* MgCu2-type SrAl2 (Fd-3m, no. 227): r2SCAN, from the Fermi surface average plasma frequency ωp 5.39 eV
* VRu6Ir2 (Cmcm): r2SCAN, from the Fermi surface average plasma frequency ωp 4.10 eV
* As1 Ta2 W2 (P4mm, no. 99): r2SCAN, from the Fermi surface average plasma frequency ωp 4.04 eV
* ScZrN2 (R-3m): r2SCAN, from the Fermi surface average plasma frequency ωp 6.46 eV
* Hf1 Ni2 Zr1 (Pmma, no. 51): r2SCAN, from the Fermi surface average plasma frequency ωp 3.62 eV
* Al3 Cu1 Hf1 Ta1 (R3m, no. 160): r2SCAN, from the Fermi surface average plasma frequency ωp 2.75 eV
* Ru3 Th1 (Cmcm, no. 63): r2SCAN, from the Fermi surface average plasma frequency ωp 3.74 eV
* TiVAl2 (I4/mmm): r2SCAN, from the Fermi surface average plasma frequency ωp 3.75 eV
* RhBe (Pm-3m): r2SCAN, from the Fermi surface average plasma frequency ωp 8.86 eV
* half-Heusler HfRuSb: r2SCAN, from the Fermi surface average plasma frequency ωp 4.18 eV
* Re1 Rh3 W2 (P21/m, no. 11): r2SCAN, from the Fermi surface average plasma frequency ωp 5.29 eV
* Hf1 Ni6 Si4 (P-6m2, no. 187): r2SCAN, from the Fermi surface average plasma frequency ωp 3.15 eV
* Zr8GeSi7 (Cm): r2SCAN, from the Fermi surface average plasma frequency ωp 2.73 eV
* Co1 Si1 W1 (Ama2, no. 40): r2SCAN, from the Fermi surface average plasma frequency ωp 2.04 eV
* Al7 Fe6 (R-3m, no. 166): r2SCAN, from the Fermi surface average plasma frequency ωp 0.97 eV
* Hf1 Ir3 (Pm-3m, no. 221): r2SCAN, from the Fermi surface average plasma frequency ωp 5.95 eV
* Al3 Cu2 (P-3m1, no. 164): r2SCAN, from the Fermi surface average plasma frequency ωp 6.22 eV
* Al8 Ga1 Nb3 (Immm, no. 71): PBEsol, from the Fermi surface average plasma frequency ωp 1.81 eV
* WRu2Ir (Cmcm): r2SCAN, from the Fermi surface average plasma frequency ωp 4.78 eV
* Ru5OsAl7 (I4mm): r2SCAN, from the Fermi surface average plasma frequency ωp 5.60 eV
* HfNi3 (P63/mmc): r2SCAN, from the Fermi surface average plasma frequency ωp 2.46 eV
* Ta5Nb3C4 (P3m1): r2SCAN, from the Fermi surface average plasma frequency ωp 3.40 eV
* Ni5Al6 (Immm): r2SCAN, from the Fermi surface average plasma frequency ωp 5.01 eV
* Ir1 Re1 Ru2 (Cmcm, no. 63): r2SCAN, from the Fermi surface average plasma frequency ωp 5.55 eV